Simulation summary

With HSE, we obtain for Bi₂O₂Te in I4/mmm (-1.6% biaxial strain in the (110) plane) a calculated E_g of 0.36 eV.